Simulation summary

diamond cubic Si [Fd-3m], Cd on Si's site, charge +1, spin 3/2, about Td symmetry, nucleus: Cd with 4 Si at 2.58 Å, part of the defect and with the most spin; PBEsol on HSE06 geometries (remark: the isotropic part lacks core polarization); isotropic hyperfine parameter a(¹¹¹Cd) 55.6 MHz; axial hyperfine parameter b of ¹¹¹Cd (defined by A∥ = a + 2b) 0.00 MHz